DFT results

GGA-PBEsol predicts that the band of the Si-H stretch of SiH3 bonded to Si (2 modes per cell) at the reacting site after the step Si2H6(g) → Si2H5* + H* (at two bonded surface atoms (bare Si and bare Si)) on otherwise H-covered Si(110) (1.3 nm² cell) (remark: the product may have lower forms) has an intensity-weighted band center in the harmonic approximation of 2135 cm-1.
rev-vdW-DF2 predicts that the band of the twist of CH2 bonded to two C (one mode per cell) at the reacting site after the step O-H* + Si(nPr)(OMe)3 → O-Si(nPr)(OMe)2* + MeOH on amorphous SiO2 with 4.1 OH/nm² (cell covering 1.5 square nanometres) (remark: such values missed their lab check in r2SCAN+rVV10; one small patch, and a learned potential made the glass; the product may have lower forms) has a harmonic wavenumber of 1293 cm-1.